DFT results

## GaN, point defect Pd_Ga, charge -1, spin 1, about Cs symmetry, nucleus: Ga with 4 N at 1.90 to 1.96 Å, 3.24 Å from the atom with the most spin, mean of 2 alike
DD-PBE0 on HSE06 geometries results
remark: the isotropic part lacks core polarization
isotropic ⁶⁹Ga hyperfine coupling a: -16.5 MHz
axial ⁶⁹Ga hyperfine coupling b (A∥ = a + 2b): 0.53 MHz

## (-111)-oriented HfF4 surface, reaction Hf(OCH3)3* + F* → Hf vacancy + HfF(OCH3)3(g) at a top Hf atom (originally bonded to 6 F), 1.78 nm^2 surface supercell
r2SCAN+rVV10 results
remark: not checked against measurements
desorption energy of the etch product: 3.70 eV

## amorphous indium gallium zinc oxide with an atomic ratio of In:Ga:Zn = 5:1:3, O atom (bonded to 1 In, 1 Ga and 1 Zn; 1.68 Å from the defect) at interstitial H (charge +1; as a hydroxyl; nearest metals Zn at 2.4 Å, Ga at 2.4 Å, In at 2.4 Å, In at 2.5 Å and Zn at 2.6 Å)
HSE06 on r2SCAN geometries results
remark: such values missed their lab check; a learned potential made the glass
quadrupole coupling C_Q of ¹⁷O: 3.37 MHz

## Ho-doped, O-deficient tetragonal HfO2 (P42/nmc) with Ho on 12.5% of cation sites and compensating vacancies on 3.12% of O sites, cell and ions relaxed to zero stress, single Hf28Ho4O62 SQS cell
DFT-LDA results
remark: the same calculation in r2SCAN+rVV10 missed its lab check; the tetragonal cell is distorted, and is tetragonal only on average; the cell is held, and may deform if free
mean static permittivity (at fixed strain): 31.8
lowest principal static permittivity (at fixed strain): 29.3
middle principal static permittivity (at fixed strain): 31.1
highest principal static permittivity (at fixed strain): 34.8

## zinc-blende SiGe, V_Si-B_Si, alloy with ordered site occupancy, spin-only moment 1 μ_B at charge state -2, 0 μ_B at charge state -3
r2SCAN meta-GGA results
remark: the spin is unsure; the same atoms are lower as another defect; the pair isn't bound at some charges; one charge would lose its carrier to a band; such values missed their lab check
emission width at 0 K (hole capture at charge -3): 0.05 eV

## AlAs, H_i-O_As, charge +2, Cs symmetry, local vibrational mode: the 5th highest of 7
r2SCAN meta-GGA results
harmonic wavenumber: 433 cm-1
harmonic wavenumber (D in place of the defect's H): 423 cm-1
harmonic wavenumber (¹⁸O in place of ¹⁶O at the defect's O): 427 cm-1

## reaction MoH2(EtCp)2* + O* → MoH2(cyclo[C(CH2CH2)CHCHCHCH])(EtCp)* + OH* on Mo(110) precovered with 9.1 O per nm², cell cross-section 1.75 nm^2
RPBE//rev-vdW-DF2 results
remark: the clean surface's cell may differ in width
energy of the transition state less that on the clean surface, both relative to the gas: 2.64 eV

## bare m-HfO2(001) with adsorbed Mo(CO)6, molecular adsorbate, areal density 0.95 nm⁻²
ωB97M-V//r2SCAN+rVV10 results
remark: not checked against measurements; the surface is metastable, as it has a lower form; a bond of the surface opens
adsorption energy (negative if bound): -2.15 eV

## acid hydrolysis of the Si–C bond in the low-k organosilicate cluster model Si(CH3)(OH)2-CH3 by aqueous H3O⁺, dissociative mechanism, 3 additional explicit waters, etchant concentration 1 mol/L
PBE0-D3(BJ)/SMD//B3LYP-D4 results
remark: this method missed its lab check; no saddle was found, so a constrained structure stands in for it; probably too high, as the hydronium must stay beside the bond
Gibbs energy of the second transition state relative to the separated reactants (Si-O forms, 25 °C): 112.7 kJ/mol

## HfO2:La (Pca2₁, La on 12.5% of cation sites, 3.12% of O sites vacant for charge balance), dopants filling adjacent (010) cation planes in turn, stress-free Hf28La4O62 supercell, uniform polarization switching through the Pbcm phase, oxygen passing through the cation planes
r2SCAN meta-GGA results
remark: not checked against measurements; includes an atom's hop to another site
switching barrier: 141.5 meV per formula unit
energy of the reversed state relative to the start, with the dopants left in place: 10.3 meV per formula unit
spontaneous polarization (half the charge switched along c): 67.0 μC/cm²

## self-trapped holes (a peroxide at charge +2) in amorphous In-Ga-Zn oxide (In:Ga:Zn = 1:4:1)
HISS results
remark: a learned potential made the glass; not checked against measurements, and a related check on crystals missed
standard deviation over sites at the top of the valence band of the transition level (+2/0): 0.23 eV
standard deviation over sites at the top of the valence band of the transition level above valence band (+2/0): 0.27 eV

## Ga3AlP4 [P-43m], Pb on Al's site, an ordered alloy
DD-RSH-CAM results
remark: this method missed its lab check
highest stable charge: 1 e

## amorphous GaZnO_x (Ga/Zn = 1/1), Zn atom (bonded to 4 O; 2.36 Å from the defect) at interstitial H (charge -1; as a hydroxyl; nearest metals Zn at 2.4 Å, Zn at 2.4 Å, Zn at 2.6 Å, Zn at 2.7 Å and Zn at 3.2 Å)
r2SCAN meta-GGA results
remark: such values missed their lab check; a learned potential made the glass; metals trap two of the electrons; includes a lasting rearrangement of the glass
quadrupole coupling C_Q of ⁶⁷Zn: 39.4 MHz
field-gradient asymmetry η: 0.38

## NbN [P-6m2], Rh on Nb's site, rich limits set by the pure elements or spontaneous vacancies, ignoring other compounds
optB86b-vdW on r2SCAN geometries results
remark: not checked against measurements
solution energy (Nb-rich, Rh from bulk Rh): 3.72 eV
solution energy (N-rich, Rh from bulk Rh): 1.05 eV

## amorphous InGaO_x (In/Ga = 1/5), nearest metal to an H on metal at an O vacancy holding one H (charge -1; with two electrons trapped on metals)
r2SCAN ΔSCF results
remark: not checked against measurements; a learned potential made the glass; some sites may ionize in a larger cell; some sites include a lasting rearrangement of the glass; most sites are probably less stable than at charge +1
scatter (1σ) of the core-level Ga 2p binding-energy shift (over 22 sites where that is Ga): 0.36 eV

## alpha-quartz SiO2 [P3221], C_Si-Al_Si, ground-state configuration in each charge state
HSE06 hybrid DFT results
remark: the supercell may bias an open shell's anisotropy; not checked against measurements
lowest principal value of the elastic dipole (positive if it expands the crystal) (charge +1, Fermi level at the valence band top): -6.2 eV
middle principal value of the elastic dipole (positive if it expands the crystal) (charge +1, Fermi level at the valence band top): -3.1 eV
highest principal value of the elastic dipole (positive if it expands the crystal) (charge +1, Fermi level at the valence band top): 7.4 eV

## gas-phase dissociative electron attachment e⁻ + YCp2(SiH3) → YCp(SiH3) + Cp⁻
ωB97M-V//ωB97X-D3(BJ) results
remark: not checked against measurements
thermochemical threshold energy at 0 K: 3.04 eV

## MoSi2 [I4/mmm], 0.2 at.% excess Si
PBEsol + transition-state theory with r2SCAN vibrations results
remark: the same calculation in r2SCAN missed its lab check on diffusion in compounds; may not be converged with the cell's size; a lower path may exist
Arrhenius activation energy at 300 °C of the net-transport (not tracer) diffusivity of Si (along c): 4.73 eV
log10 of the net-transport (not tracer) diffusivity of Si in cm²/s at 100 °C (along c): -62.7
log10 of the net-transport (not tracer) diffusivity of Si in cm²/s at 300 °C (along c): -40.4
log10 of the net-transport (not tracer) diffusivity of Si in cm²/s at 400 °C (along c): -34.2

## amorphous In-Ga-Zn oxide (In:Ga:Zn = 5:1:6), Zn atom (bonded to 4 O at 2.00 to 2.07 Å), defect-free, quenched sample 5
r2SCAN meta-GGA results
remark: such values missed their lab check; a learned potential made the glass
quadrupole coupling C_Q of ⁶⁷Zn: 31.7 MHz
field-gradient asymmetry η: 0.09

## elementary step Ir(CH2CHCH)* → CH2CHCH* + Ir* on an Al/Ir-terminated IrAl(110) slab carrying 5.9 preadsorbed Al(CH3) per nm², cell cross-section 1.02 nm^2
r2SCAN+rVV10//rev-vdW-DF2 results
remark: the same calculation in rev-vdW-DF2 missed its lab check on clean surfaces' barriers; the clean surface was searched harder than the layer; the saddle is mainly another motion than the bond's breaking
energy of the transition state less that on the clean surface, both relative to the gas: 0.12 eV

## breaking of the Si-N bond of Si(SiH3)3-NHSiH3 by HF in water (silicon-rich nitride cluster model), microsolvated by 3 extra waters, 1 mol/L etchant, associative route
LC-ωPBE-D3(BJ)/SMD//B3LYP-D4 results
remark: this method missed its lab check; the change with temperature is unreliable; ωB97M-V's Si-N barriers are far below those from measured etch rates
log10 of the Eyring rate per bond in s⁻¹ (80 °C, 1 mol/L of etchant): 2.7

## a single Ag adatom on monolayer WS2
r2SCAN+rVV10 results
distance to the nearest S atom (at the easiest hop's saddle): 2.70 Å
height above the clean surface's outermost atom (at the easiest hop's saddle): 2.17 Å
Bader charge (at the easiest hop's saddle): 0.18 e
magnitude of its Hirshfeld spin moment (at the easiest hop's saddle): 0.57 μB

## an O vacancy in amorphous In-Sn-Zn oxide (In:Sn:Zn = 4:1:1)
HSE06 hybrid DFT results
remark: a learned potential made the glass; not checked against measurements; the RPA puts such levels lower in energy; some of its traps are shallow in r2SCAN, and may ionise in a larger cell; leaves out sites that trap nothing; at some sites another trap is over 1 eV lower
standard deviation over sites of the transition level (+2/0): 0.43 eV
standard deviation over sites of the transition level (+2/0, after any downhill hop at each charge): 0.38 eV
standard deviation over sites of the transition level (+2/0, with both charges kept at one site): 0.31 eV

## Mo3Si [Pm-3n], vacancy-mediated migration of Zn, Mo-site substitutional–vacancy pair, vacancy also on the Mo site
optB86b-vdW on r2SCAN geometries results
remark: not checked against measurements; an upper bound; activation energies built on it missed their lab check
migration barrier (in all three dimensions): 2.39 eV
top of the highest hop in which the guest moves (above the lowest guest-vacancy pair): 1.04 eV

## decomposition of adsorbed Si3H8 to adsorbed SiH3SiH2SiH2 and adsorbed H on silicon-terminated C54 TiSi2(111) with 15.4 preadsorbed fluorine atoms per square nanometer, cell cross-section 1.36 nm^2
optB88-vdW//rev-vdW-DF2 results
remark: the same calculation in rev-vdW-DF2 missed its lab check on clean surfaces' barriers; the surface itself rearranges; the layer rearranges into a lower form than its reference; an adsorbed state may be short-lived; it may split as it lands; the layer has a lower arrangement that the search missed; counts from the reactant's rearranged layer; may include a further rebuilding of the surface
activation barrier from the adsorbed reactant: 1.49 eV

## InF3(01-12), ligand transfer F* + B(CH3)3 → CH3* + BF(CH3)2, which hands CH3 to a top In atom (originally bonded to 6 F), 1.17 nm² cell
ωB97M-V//r2SCAN+rVV10 results
remark: not checked against measurements
adsorption energy before reaction (negative if bound): -0.33 eV
reaction energy (from the separated reactants to the separated products): 0.00 eV
reaction energy (from the separated reactants to the adsorbed products, before desorption): -0.74 eV
desorption energy of the gaseous product: 0.74 eV

## 4H-SiC [P63mc], Be on Si's site next to vanadium (V, which isn't a vacancy) on Si's site, 4H polytype, charge -2, spin 1/2, on the hexagonal site of Si and the quasi-cubic site of Si, about Cs symmetry, nucleus: Si with 4 C at 1.87 to 1.91 Å, 3.21 Å from the atom with the most spin, mean of 2 alike
DD-PBE0 on HSE06 geometries results
remark: the isotropic part lacks core polarization
isotropic ²⁹Si hyperfine coupling a: -27.3 MHz
axial ²⁹Si hyperfine coupling b (A∥ = a + 2b): -1.45 MHz

## diamond cubic Si [Fd-3m], Zn on Si's site next to interstitial Cr, in its lowest form at each charge
HSE06 hybrid DFT results
change in formation energy at a hydrostatic volume change of -1.5% (charge 0): 90 meV
change in formation energy at a hydrostatic volume change of +1.5% (charge 0): -89 meV
change in formation energy at -2% biaxial strain in the (001) plane in the most favourable orientation (charge 0): 56 meV
change in formation energy at +2% biaxial strain in the (001) plane in the most favourable orientation (charge 0): -231 meV
change in formation energy at -1% strain under uniaxial stress along [110] in the most favourable orientation (charge 0): -14 meV
change in formation energy at +1% strain under uniaxial stress along [110] in the most favourable orientation (charge 0): -62 meV

## reaction of SiH2(OH)-SiH3 with H2O2/NH3 in water (Si-Si bond oxidation, silicon cluster model), 1 mol dm⁻³ preassociated etchant, 3 further water molecules treated explicitly, oxidation in more than one elementary step
ωB97M-V/SMD//B3LYP-D4 results
remark: this method missed its lab check; the change with temperature is unreliable
Gibbs energy barrier at 80 °C (largest rise from the reactants or any minimum reached first): 61.8 kJ/mol
log10 of the Eyring rate per bond in s⁻¹ (80 °C, 1 mol/L of preassociated etchant): 3.7

## NbSi2 [P6222], Pd migration by the vacancy mechanism, on Si's site, paired with a vacancy of Si, rich limits set by the pure elements or spontaneous vacancies, ignoring other compounds
optB86b-vdW on r2SCAN geometries results
remark: the same calculation in r2SCAN missed its lab check; diffusion in real samples may be far faster
activation energy of diffusion with equilibrium vacancies (Nb-rich): 2.21 eV
activation energy of diffusion with equilibrium vacancies (Si-rich): 3.01 eV

## gas-phase insertion Pt(CH3)2(cod) + SiHCl → Pt(SiHClCH3)(CH3)(cod), cod: 1,5-cyclooctadiene
ωB97M-V//ωB97X-D3(BJ) results
remark: this method missed its lab check on transition metals' reaction enthalpies
reaction enthalpy at 298 K: -302.7 kJ/mol
Gibbs energy of reaction at 100 °C and 1 bar: -238.6 kJ/mol
Gibbs energy of reaction at 200 °C and 1 bar: -220.7 kJ/mol
Gibbs energy of reaction at 300 °C and 1 bar: -202.8 kJ/mol
Gibbs energy of reaction at 400 °C and 1 bar: -185.1 kJ/mol

## H3O⁺-mediated Ge–Se bond hydrolysis in GeH2(OH)–SeGeH3 (GeSe cluster model) in aqueous solution, with 3 extra explicit water molecules and 1 M etchant, via an associative route other than the lowest route identified
r2SCAN-D4/SMD//B3LYP-D4 results
remark: this method missed its lab check; a structure keeps a stray imaginary mode; probably too high, as the hydronium must stay beside the bond
Gibbs energy barrier at 25 °C (largest rise from the reactants or any minimum reached first): 93.4 kJ/mol